r²SCAN+U run on MgNi₂O₄(210) surface (Pmma), on: anion finished: H adsorption energy at an anion site = -2.03 eV
r²SCAN+U run on ζ-V2O5 (C2/m), (201) surface, on: anion finished: H adsorption energy at an anion site = -1.11 eV
r²SCAN+U run on AgMo₃O₁₀(010) surface (P2/c), on: anion finished: H adsorption energy at an anion site = -1.76 eV
r²SCAN+U run on MoO₃(101) surface (I4̄2d), on: anion finished: H adsorption energy at an anion site = -1.31 eV
r²SCAN+U run on CuMg₃₀MnO₃₂(100) surface (P4/mmm) finished: H adsorption energy at an anion site = 0.44 eV
r2SCAN run on CuIn15O24 (R-3), (0001) surface, on: anion finished: H adsorption energy at an anion site = -2.03 eV
r²SCAN+U run on Ti₃W₂O₁₂(001) surface (C2/m), on: anion finished: H adsorption energy at an anion site = -0.46 eV
r2SCAN run on β-HgCrO₄(112) surface, on: anion finished: H adsorption energy at an anion site = -0.66 eV